alpha-SnO (P4/nmm, #129), oxygen-site hydrogen, with the pure elements as reservoirs
functional: HSE06 hybrid DFT
remark: an unsure finite-size correction; not checked against measurements
energy of defect formation with the Fermi level at the gap centre: 3.64 eV
most stable charge state with the Fermi level at midgap: 1 e
E_f(q = +1, EF = E_VBM): 3.47 eV

wurtzite ZnO, zinc-site erbium, with the pure elements as reservoirs
functional: r2SCAN with HSE06 band edges
remark: the guest's 4f shell is frozen; not checked against measurements
energy of defect formation with the Fermi level at the gap centre: -4.91 eV
most stable charge state with the Fermi level at midgap: 1 e

2H-WS2 (P63/mmc), Ru on W's site, with the pure elements as reservoirs
functional: HSE06 hybrid DFT
remark: a hybrid suits this metal reservoir poorly; not checked against measurements
energy of defect formation with the Fermi level at the gap centre: 2.73 eV
most stable charge state with the Fermi level at midgap: 0.00 e
E_f(q = +1, EF = E_VBM): 2.42 eV
E_f(q = 0, EF = E_VBM): 2.73 eV

alpha-GeTe (R3m, #160), tellurium-site fluorine, with the pure elements as reservoirs
functional: HSE06 hybrid DFT
remark: not checked against measurements
energy of defect formation with the Fermi level at the gap centre: -1.55 eV
most stable charge state with the Fermi level at midgap: 1 e
E_f(q = +1, EF = E_VBM): -1.91 eV
E_f(q = -1, EF = E_VBM): -0.80 eV